DFT results

With r2SCAN, we obtain for InRh2Y in P4/mmm a magnitude of the In quadrupole coupling constant of 89.6 MHz and a max. NQR freq. (In) of 14.9 MHz.
With r2SCAN, we obtain for GaNiHf4 in I422 a magnitude of the Ni quadrupole coupling constant of 2.17 MHz, a max. NQR freq. (Ni) of 1.08 MHz, a main component V_zz of the EFG tensor at Ga of 7.11 ×10²¹ V/m², an electric field gradient asymmetry η at the gallium nucleus of 0.00, a magnitude of the Ga quadrupole coupling constant of 29.4 MHz and a max. NQR freq. (Ga) of 14.7 MHz.
With r2SCAN, we obtain for GaZnPtMn in I-4m2 a magnitude of the Zn quadrupole coupling constant of 7.27 MHz, a max. NQR freq. (Zn) of 2.18 MHz, a main component V_zz of the EFG tensor at Ga of -2.31 ×10²¹ V/m², an electric field gradient asymmetry η at the gallium nucleus of 0.00, a magnitude of the Ga quadrupole coupling constant of 9.56 MHz and a max. NQR freq. (Ga) of 4.78 MHz.
Calculations on KLiN2H4 in Pnma with r2SCAN+rVV10 yield a magnitude of the Li quadrupole coupling constant of 0.047 MHz and a max. NQR freq. (Li) of 0.024 MHz.
With r2SCAN, we obtain for Mg2IrCu in P4/mmm a magnitude of the Cu quadrupole coupling constant of 25.7 MHz and a max. NQR freq. (Cu) of 12.9 MHz.
With r2SCAN, we obtain for Al2ZnRh4Fe in P4/mmm a magnitude of the Zn quadrupole coupling constant of 0.172 MHz and a max. NQR freq. (Zn) of 0.051 MHz.
Calculations on C9H10BF4NO2 in P-1 with r2SCAN+rVV10 yield a magnitude of the N quadrupole coupling constant of 1.20 MHz and a max. NQR freq. (N) of 1.04 MHz.
Calculations on CaScNi2Ge2 in P-3m1 with r2SCAN yield a magnitude of the Sc quadrupole coupling constant of 10.4 MHz, a max. NQR freq. (Sc) of 2.23 MHz, a main component V_zz of the EFG tensor at Ni of 4.38 ×10²¹ V/m², an electric field gradient asymmetry η at the nickel nucleus of 0.00, a magnitude of the Ni quadrupole coupling constant of 17.2 MHz and a max. NQR freq. (Ni) of 8.59 MHz.
Calculations on GaInMgSe4 in I-4 with r2SCAN+rVV10 yield a magnitude of the In quadrupole coupling constant of 8.38 MHz, a max. NQR freq. (In) of 1.40 MHz, a main component V_zz of the EFG tensor at Ga of -0.32 ×10²¹ V/m², an electric field gradient asymmetry η at the gallium nucleus of 0.00, a magnitude of the Ga quadrupole coupling constant of 1.33 MHz and a max. NQR freq. (Ga) of 0.664 MHz.
Calculations on Ba2CuGaS4 in P21/m with r2SCAN yield a magnitude of the Ga quadrupole coupling constant of 0.490 MHz and a max. NQR freq. (Ga) of 0.267 MHz.
With r2SCAN, we obtain for Pt2PdB in Pnma a magnitude of the B quadrupole coupling constant of 0.681 MHz and a max. NQR freq. (B) of 0.372 MHz.
Calculations on CuRu2Zr3 in P4/mmm with r2SCAN yield a magnitude of the Cu quadrupole coupling constant of 5.57 MHz and a max. NQR freq. (Cu) of 2.78 MHz.
Calculations on GdScO3 in Imma with r2SCAN yield a magnitude of the Sc quadrupole coupling constant of 12.6 MHz and a max. NQR freq. (Sc) of 2.41 MHz.
Calculations on AlGaCu2Te4 in I-42m with r2SCAN+rVV10 yield a magnitude of the Ga quadrupole coupling constant of 1.36 MHz, a max. NQR freq. (Ga) of 0.679 MHz, a main component V_zz of the EFG tensor at Al of 0.077 ×10²¹ V/m², an electric field gradient asymmetry η at the aluminum nucleus of 0.00, a magnitude of the Al quadrupole coupling constant of 0.272 MHz and a max. NQR freq. (Al) of 0.082 MHz.
With r2SCAN, we obtain for In3Pt4Ba2Ge in P-4m2 a magnitude of the Ge quadrupole coupling constant of 14.2 MHz and a max. NQR freq. (Ge) of 2.37 MHz.
Calculations on MnAg2NaBr6 in R3 with r2SCAN+U+rVV10 yield a magnitude of the Mn quadrupole coupling constant of 0.596 MHz and a max. NQR freq. (Mn) of 0.175 MHz.
With r2SCAN, we obtain for CrZr10Sb4As in I422 a magnitude of the Sb quadrupole coupling constant of 157 MHz, a max. NQR freq. (Sb) of 41.7 MHz, a main component V_zz of the EFG tensor at As of 3.79 ×10²¹ V/m², an electric field gradient asymmetry η at the arsenic nucleus of 0.00, a magnitude of the As quadrupole coupling constant of 28.5 MHz and a max. NQR freq. (As) of 14.3 MHz.
With r2SCAN+U, we obtain for Sr3ZnNiO6 in R-3c a magnitude of the Zn quadrupole coupling constant of 14.5 MHz, a max. NQR freq. (Zn) of 4.34 MHz, a main component V_zz of the EFG tensor at Ni of 1.21 ×10²¹ V/m², an electric field gradient asymmetry η at the nickel nucleus of 0.00, a magnitude of the Ni quadrupole coupling constant of 4.76 MHz and a max. NQR freq. (Ni) of 2.38 MHz.
Calculations on Mg8Zn2Al in Immm with r2SCAN yield a magnitude of the Al quadrupole coupling constant of 1.48 MHz and a max. NQR freq. (Al) of 0.426 MHz.
With r2SCAN+rVV10, we obtain for C10H16BrN2O2S4Sb in P-1 a magnitude of the Br quadrupole coupling constant of 177 MHz and a max. NQR freq. (Br) of 89.0 MHz.
Calculations on MnCu2AgS4 in I-42m with r2SCAN yield a magnitude of the S quadrupole coupling constant of 2.47 MHz and a max. NQR freq. (S) of 1.25 MHz.
Calculations on Sn2ZnMgK4 in C2/m with r2SCAN yield a magnitude of the Mg quadrupole coupling constant of 19.9 MHz, a max. NQR freq. (Mg) of 5.95 MHz, a main component V_zz of the EFG tensor at Zn of -12.4 ×10²¹ V/m², an electric field gradient asymmetry η at the zinc nucleus of 0.13, a magnitude of the Zn quadrupole coupling constant of 36.5 MHz and a max. NQR freq. (Zn) of 10.9 MHz.
Calculations on Y2Rh2Ir3B4 in Fmmm with r2SCAN yield a magnitude of the B quadrupole coupling constant of 1.06 MHz and a max. NQR freq. (B) of 0.581 MHz.
With r2SCAN+rVV10, we obtain for La6SbAs2S3 in C2/m a magnitude of the As quadrupole coupling constant of 9.95 MHz and a max. NQR freq. (As) of 4.99 MHz.
With r2SCAN, we obtain for Sc6AsN2S3 in C2/m a magnitude of the N quadrupole coupling constant of 0.516 MHz and a max. NQR freq. (N) of 0.442 MHz.
Calculations on InZn2Mg2 in P4/mbm with r2SCAN yield a magnitude of the Zn quadrupole coupling constant of 7.82 MHz, a max. NQR freq. (Zn) of 2.34 MHz, a main component V_zz of the EFG tensor at In of 14.0 ×10²¹ V/m², an electric field gradient asymmetry η at the indium nucleus of 0.00, a magnitude of the In quadrupole coupling constant of 261 MHz and a max. NQR freq. (In) of 43.6 MHz.
Calculations on Tc3InO12 in R3c with r2SCAN yield a magnitude of the Tc quadrupole coupling constant of 9.14 MHz and a max. NQR freq. (Tc) of 1.51 MHz.
Calculations on La4AgSiN in Cmcm with r2SCAN yield a magnitude of the N quadrupole coupling constant of 1.20 MHz and a max. NQR freq. (N) of 0.907 MHz.
With r2SCAN, we obtain for WTaKO6 in Ima2 a magnitude of the Ta quadrupole coupling constant of 753 MHz, a max. NQR freq. (Ta) of 157 MHz, a main component V_zz of the EFG tensor at W of 36.7 ×10²¹ V/m² and an electric field gradient asymmetry η at the tungsten nucleus of 0.06.
With r2SCAN, we obtain for Au2ScCa2 in P4/mbm a magnitude of the Sc quadrupole coupling constant of 13.8 MHz and a max. NQR freq. (Sc) of 2.96 MHz.
With r2SCAN+rVV10, we obtain for NaKCsAs in P-3m1 a magnitude of the K quadrupole coupling constant of 1.10 MHz, a max. NQR freq. (K) of 0.549 MHz, a main component V_zz of the EFG tensor at Na of 2.00 ×10²¹ V/m², an electric field gradient asymmetry η at the sodium nucleus of 0.00, a magnitude of the Na quadrupole coupling constant of 5.04 MHz and a max. NQR freq. (Na) of 2.52 MHz.
With r2SCAN, we obtain for Na7O2I2Cl in I4/mmm a magnitude of the I quadrupole coupling constant of 14.7 MHz, a max. NQR freq. (I) of 4.41 MHz, a main component V_zz of the EFG tensor at Cl of -0.40 ×10²¹ V/m², an electric field gradient asymmetry η at the chlorine nucleus of 0.00, a magnitude of the Cl quadrupole coupling constant of 0.792 MHz and a max. NQR freq. (Cl) of 0.396 MHz.